crystal	functional	remark	VBO (GaN − In₀.₆Al₀.₄O₁.₅) [eV]
amorphous In0.6Al0.4O1.5 on GaN	r2SCAN with hybrid band edges	a learned potential made the glass	1.22